DFT results

| Crystal | Space group | System | Method | Remark | Result | expt. |
|---|---|---|---|---|---|---|
| 1T-chromium ditelluride | P-3m1, No. 164 | - | rVV10 | - | lowest q = 0 optical phonon frequency ν<sub>opt</sub> (minus sign if imaginary) 99.09 cm-1 | - |
| rocksalt titanium nitride | Fm-3m, No. 225 | - | rSCAN | - | mean density of states in a window of roughly ±0.2 eV centred on E<sub>F</sub> 0.406 states/eV per atom; avg. Fermi velocity v<sub>F</sub> 7.336 10⁵ m/s; G<sub>VRH</sub> 200.5 GPa; Hill-averaged Young's modulus 495.3 GPa; elastic constant C<sub>11</sub> 643.4 GPa; elastic constant C<sub>12</sub> 145.9 GPa | shear modulus = 210 GPa (polycrystal, 298 K), Young's modulus = 345 GPa, C11 = 625 GPa (cubic), C12 = 165 GPa (cubic) |
| In<sub>7</sub>AlP<sub>3</sub>Sb<sub>5</sub> | P3m1, No. 156 | under biaxial strain of +0.8% in the (0001) plane | GGA-PBEsol | - | perpendicular strain ε<sub>⊥</sub> along the (0001) normal -0.448 % | - |
| Mo<sub>2</sub>Zr<sub>2</sub>TiN<sub>5</sub> | R-3m, No. 166 | - | GGA-PBEsol | - | V/N 10.4 Å3/atom | - |
| HfWTi<sub>2</sub>Si<sub>4</sub> | Pm, No. 6 | +1.6% uniaxial strain parallel to [100] | AM05 | - | mean density of states in a window of roughly ±0.2 eV centred on E<sub>F</sub> 0.538 states/eV per atom | - |
| BiFeO<sub>2</sub>S | P4mm, No. 99 | +4.5% uniaxial strain parallel to [110] | HSE | - | calculated bandgap energy 2.60 eV | - |
| Tl<sub>2</sub>InSbS<sub>4</sub> | I-42m, No. 121 | - | LDA | - | calculated bandgap energy 0.00 eV | - |
| YScAl<sub>2</sub>N<sub>4</sub> | Pmm2, No. 25 | under biaxial strain of -2% in the (001) plane | SevenNet-l3i5 (machine-learned potential) | - | E<sub>strained</sub> − E<sub>unstrained</sub> 11.12 meV per atom; average of the two in-plane principal stresses (tension taken as positive) -8.333 GPa | - |
| AlBNAs | R3m, No. 160 | cell parameters taken from AlBNP | LDA | - | mean density of states in a window of roughly ±0.2 eV centred on E<sub>F</sub> 0.241 states/eV per atom | - |
| Ga<sub>2</sub>SeS | - | 2D slab | HSE06@PBE | doubtful | IP 6.67 eV | - |
| rocksalt scandium nitride | Fm-3m, No. 225 | under an applied pressure of 10 GPa | LDA | - | mean density of states in a window of roughly ±0.2 eV centred on E<sub>F</sub> 0.038 states/eV per atom | - |
| ScCl<sub>3</sub> (scandium chloride) | - | 2D slab | LDA | - | E<sub>vac</sub> − E<sub>CBM</sub> 4.46 eV | - |
| hexagonal Na3P | P63/mmc | on the lattice of Na3As | LDA | - | lowest q = 0 optical phonon frequency ν<sub>opt</sub> (minus sign if imaginary) 89.88 cm-1 | - |
| LiBi | P4/mmm, No. 123 | under an applied pressure of 4 GPa | GGA-PBEsol | - | cell length a 3.274 angstrom; cell parameter along the c axis 3.946 angstrom; crystal density 8.477 g/cm3; average nearest-neighbor distance ⟨d<sub>NN</sub>⟩ 3.042 angstrom; smallest first-neighbour distance of lithium 3.042 angstrom; longest Li bond length in the first coordination shell 3.274 angstrom | LiBi (α, L1_0, P4/mmm) at ambient pressure: a = 3.361, c = 4.24 Å; LiBi (tetragonal, P4/mmm) at ambient pressure: density = 7.43 g/cm³ (X-ray) |
| Fe2Co | I4/mmm | - | GGA-PBE | not the ground state | magnetic moment 1.86 Bohr magnetons per atom | - |
| GeZrO4 | P-4m2 | - | r²SCAN | - | electron effective mass m* 0.29 m₀ | - |
| TaBi<sub>2</sub>VO<sub>10</sub> | Amm2, No. 38 | - | GGA-PBE | doubtful | mean density of states in a window of roughly ±0.4 eV centred on E<sub>F</sub> 0.124 states/eV per atom | - |
| Li2SrSnS4 | I-42m | at 2 GPa | optB88-vdW | - | electron effective mass m* 0.73 m₀ | - |
| ZrHfO<sub>4</sub> | P-4m2, No. 115 | under biaxial strain of +1% in the (001) plane | GGA-PBEsol | - | cell length a 3.605 angstrom; cell parameter along the c axis 5.134 angstrom; crystal density 8.306 g/cm3; average nearest-neighbor distance ⟨d<sub>NN</sub>⟩ 2.077 angstrom; smallest first-neighbour distance of oxygen 2.071 angstrom; longest O bond length in the first coordination shell 2.082 angstrom | - |
| Re<sub>3</sub>O<sub>4</sub> | R-3m, No. 166 | under an applied pressure of 3 GPa | GGA-PBEsol | - | cell length a 5.152 angstrom; cell parameter along the c axis 18.70 angstrom; crystal density 14.43 g/cm3; average nearest-neighbor distance ⟨d<sub>NN</sub>⟩ 2.045 angstrom; smallest first-neighbour distance of oxygen 1.976 angstrom; longest O bond length in the first coordination shell 2.156 angstrom | - |
| SiGe | R3m, No. 160 | - | GFN1-xTB (tight binding) | - | calculated bandgap energy 0.28 eV | Si0.5Ge0.5 (alloy, amorphous): optical gap = 1.45 eV (film, hydrogenated a-Si,Ge:H, about 50 at.% Ge, glow discharge, Tauc plot) |
| FeCo<sub>2</sub> | P-6m2, No. 187 | under an applied pressure of 8 GPa | SevenNet-0 (machine-learned potential) | - | V/N 10.3 Å3/atom | - |
| Ge<sub>3</sub>Si<sub>5</sub> | C2/c, No. 15 | - | GGA-PBEsol | - | calculated smallest direct gap 0.627 eV | - |
| KNiP3O9 | R3 | +0.75% biaxial strain in the (11-20) plane | CHGNet 0.3.0 (machine-learned potential) | - | E<sub>strained</sub> − E<sub>unstrained</sub> 0.248 meV per atom; average of the two in-plane principal stresses (tension taken as positive) 0.347 GPa | - |